First-principles data

SevenNet-0 (machine-learned potential) gives Y₂MgBaO₅ (Immm) a volume of 14.2 Å³/atom. r²SCAN+D3(BJ) predicts that Ga₂Sr₃P₄ (C2/c) (remark: doubtful: it includes the strain energy of another functional's geometry) has an enthalpy of formation of -1.06 eV per atom.